DFT results

At the DFT-HSE06 level, Pb6SnTe7 in R-3m shows a cell volume per atom of 34 Å^3/atom.

At the BEEF-vdW level, ScInSb2Se2Te4 in Pm shows a cell volume per atom of 32 Å^3/atom.